| formula | space group | theory | remark | result |
|---|---|---|---|---|
| Fe3GePo2 | P6_3/mmc | DFT (r2SCAN) | the magnetic order is undecided | largest atomic magnetic moment 2.80 μB; saturation magnetic polarisation Js 0.66 T; absolute DOS spin polarization at EF 2 %; lowest energy among non-FM spin configurations, referenced to FM 2 meV per magnetic atom |
| GaPd | P2_13 | phonons alone in r²SCAN, at 300 K | - | electron mean free path λ at 300 K (r2SCAN) 12.0 nm |